{"compound": "Co2Hf3Si4", "space_group": "C2/m", "system": "(110) surface, 14.2 Å film", "method": "r²SCAN", "surface energy per unit area [J/m^2]": 2.11}
{"compound": "Rh1 Si1 Ti1(100)", "space_group": "Pnma", "system": "film 6.2 angstroms in thickness", "method": "PET-OMat-S (machine-learned potential)", "surface energy per unit area [J/m^2]": 2.16}
{"compound": "Fe1 Hf1 Ir1 Ti1(110)", "space_group": "F-43m", "system": "film 8.8 angstroms in thickness", "method": "PBEsol", "surface energy per unit area [J/m^2]": 2.15}
{"compound": "As2 Nb1(100)", "space_group": "C2/m", "system": "film 12.2 angstroms in thickness", "method": "PET-OMat-S (machine-learned potential)", "surface energy per unit area [J/m^2]": 1.15}
{"compound": "Co1 Ge1 Sn1(110)", "space_group": "F-43m", "system": "film 14.5 angstroms in thickness", "method": "HSE06", "remark": "doubtful: it includes the strain energy of another functional's geometry", "surface energy per unit area [J/m^2]": 1.10}
{"compound": "W2MoSiC4", "space_group": "P3m1", "system": "(11-20) surface, 4.7 Å film", "method": "PBEsol", "surface energy per unit area [J/m^2]": 2.10}
{"compound": "Mo1 Pt4(100)", "space_group": "I4/m", "system": "film 15.5 angstroms in thickness", "method": "GAM", "remark": "doubtful: it includes the strain energy of another functional's geometry", "surface energy per unit area [J/m^2]": 2.38}
{"compound": "As3 Ga2 In1(110)", "space_group": "C222_1", "system": "film 5.5 angstroms in thickness", "method": "HISS", "remark": "doubtful: it includes the strain energy of another functional's geometry", "surface energy per unit area [J/m^2]": 0.83}
{"compound": "C2 Mo1 V1(10-10)", "space_group": "P-3m1", "system": "film 12.4 angstroms in thickness", "method": "PBEsol", "surface energy per unit area [J/m^2]": 2.23}
{"compound": "Al1 Pt2 Y1(11-20)", "space_group": "R-3m", "system": "film 8.7 angstroms in thickness", "method": "HSEsol", "remark": "doubtful: it includes the strain energy of another functional's geometry", "surface energy per unit area [J/m^2]": 1.66}
{"compound": "Mo4 Ta2 Ti1 W2(100)", "space_group": "C2/m", "system": "film 12.8 angstroms in thickness", "method": "vdW-DF3-opt2", "remark": "doubtful: it includes the strain energy of another functional's geometry", "surface energy per unit area [J/m^2]": 3.44}
{"compound": "Ca5 Pd4 Rh1(110)", "space_group": "P4/mmm", "system": "film 9.9 angstroms in thickness", "method": "rev-vdW-DF2", "remark": "doubtful: it includes the strain energy of another functional's geometry", "surface energy per unit area [J/m^2]": 0.96}
{"compound": "Al3 As2 Ga2 Sb3(11-20)", "space_group": "R3m", "system": "film 4.2 angstroms in thickness", "method": "r²SCAN", "surface energy per unit area [J/m^2]": 0.50}
{"compound": "Cu1 Ge2 Sc2(010)", "space_group": "C2/m", "system": "film 4.0 angstroms in thickness", "method": "PBEsol", "surface energy per unit area [J/m^2]": 1.67}
{"compound": "Ge3 La2 Zn6(10-10)", "space_group": "P-62m", "system": "film 13.2 angstroms in thickness", "method": "HSE06", "remark": "doubtful: it includes the strain energy of another functional's geometry", "surface energy per unit area [J/m^2]": 1.12}
{"compound": "Ag1 Cu6(010)", "space_group": "Immm", "system": "film 5.2 angstroms in thickness", "method": "r²SCAN", "surface energy per unit area [J/m^2]": 1.60}
{"compound": "Cr1 Zn1 Zr2(110)", "space_group": "P4/mmm", "system": "film 11.5 angstroms in thickness", "method": "BEEF-vdW", "remark": "doubtful: it includes the strain energy of another functional's geometry", "surface energy per unit area [J/m^2]": 1.81}
{"compound": "ordered Sr0.5Ca2.5Zn2(110)", "space_group": "P4/mmm", "system": "film 5.2 angstroms in thickness", "method": "r²SCAN", "surface energy per unit area [J/m^2]": 0.59}
{"compound": "Pt1 V2(001)", "space_group": "Fmmm", "system": "film 11.7 angstroms in thickness", "method": "MEAM (force field)", "surface energy per unit area [J/m^2]": 2.41}
{"compound": "Co2 Si1 Zn1(110)", "space_group": "P4/mmm", "system": "film 3.8 angstroms in thickness", "method": "HSE06", "remark": "doubtful: it includes the strain energy of another functional's geometry", "surface energy per unit area [J/m^2]": 2.18}
{"compound": "Al2 As3 Ga3 N2(11-20)", "space_group": "R3m", "system": "film 3.7 angstroms in thickness", "method": "r²SCAN", "surface energy per unit area [J/m^2]": 0.15}
{"compound": "N5 Nb4(100)", "space_group": "I4/m", "system": "film 6.8 angstroms in thickness", "method": "HISS+SOC", "remark": "doubtful: it includes the strain energy of another functional's geometry", "surface energy per unit area [J/m^2]": 2.08}
{"compound": "Co1 Nb1 P1(010)", "space_group": "Pnma", "system": "film 7.1 angstroms in thickness", "method": "mBEEF", "remark": "doubtful: it includes the strain energy of another functional's geometry", "surface energy per unit area [J/m^2]": 2.54}
{"compound": "La1 N2(110)", "space_group": "Fm-3m", "system": "film 8.1 angstroms in thickness", "method": "MS-PBEl", "remark": "doubtful: it includes the strain energy of another functional's geometry", "surface energy per unit area [J/m^2]": -2.09}